Simulation summary

Crystal & Space group & Functional & Remark & Result \\
\hline
ordered CaGe0.5Si0.5N2 & I-4, No. 82 & G0W0@r²SCAN & - & offset of the lowest direct bandgap above the fundamental bandgap in one-shot GW before excitonic corrections 0.00 eV \\
AgInCr4Se8 & F-43m, No. 216 & r²SCAN fit to orders & - & width of the magnon spectrum from mapping the energies of magnetic orders onto a spin model 82 meV; Weiss temperature θ from a fit to spin-configuration energies 356 K; D_sw (energy-mapping method) 112 meV Å² \\
Cs2CrI4 & P2_1/m, No. 11 & r²SCAN+rVV10 & the magnetic order is undecided & net magnetic moment μ 0.57 μ_B/atom \\
NaTl2LuF6 & Fm-3m, No. 225 & DD-RSH-CAM with spin-orbit coupling & - & computed DD-RSH-CAM minimum direct gap minus fundamental gap 0.00 eV \\